First-principles data

crystal & space group & system & method & result \\
\hline
Y$_2$Sb & P4/nmm, tetragonal & - & LDA & volume per atom 26.5 Å3/atom \\
ordered MoSe$_{0.25}$Te$_{1.75}$ & P3m1, trigonal & - & rev-vdW-DF2 & volume per atom 24.7 Å3/atom \\
Ta$_4$Nb$_3$W & P4/mmm, tetragonal & - & r2SCAN & E$_f$ -0.02 eV per atom \\
NiAu$_2$InBi & P3m1, trigonal & on the lattice of PdAu2InBi & HSE06 & calculated bandgap energy 0.00 eV \\